Simulation summary

Task: estimate the GGA-PBEsol result for W3Ta (Cmcm).
Answer: bulk modulus 294 GPa

Task: estimate the GGA-PBEsol result for Ir5Mn (Cmmm).
Answer: bulk modulus 341 GPa

Q: What does r²SCAN give for Ga2AgCuSe4 (I-4)?
A: The bulk modulus is 64 GPa.

Task: estimate the HSE result for Sc2LaCs3S6 (Cm).
Answer: bulk modulus 44 GPa

Q: What does SevenNet-l3i5 (machine-learned potential) give for ZnPtTi (Cmcm)?
A: The bulk modulus is 138 GPa.

Q: What does MACE-MPA-0 (machine-learned potential) give for SnCdNa2O4 (I-4)?
A: The bulk modulus is 52 GPa.

Task: estimate the PET-OMat-S (machine-learned potential) result for NiCo2Ge3 (C2/m).
Answer: bulk modulus 139 GPa

Task: estimate the GGA-PBEsol result for In5AgLa (P4/mmm).
Answer: bulk modulus 60 GPa

Task: estimate the GGA-PBEsol result for YAsO3 (R3m).
Answer: bulk modulus 73 GPa

Q: What does GGA-PBEsol give for Sn5CoLa (P4/mmm)?
A: The bulk modulus is 75 GPa.

Task: estimate the GGA-PBEsol result for Sn2FeNi9 (Immm).
Answer: bulk modulus 196 GPa

Task: estimate the MACE-MPA-0 (machine-learned potential) result for Sr8Sb3As (Amm2).
Answer: bulk modulus 28 GPa

Q: What does GGA-PBEsol give for Al2CO (I-42d)?
A: The bulk modulus is 160 GPa.

Q: What does GGA-PBEsol give for YAgS2 (P212121)?
A: The bulk modulus is 71 GPa.

Task: estimate the GGA-PBEsol result for Al6ZnCa2 (C2/m).
Answer: bulk modulus 61 GPa

Task: estimate the GGA-PBEsol result for AuPdBa2P2 (P-6m2).
Answer: bulk modulus 72 GPa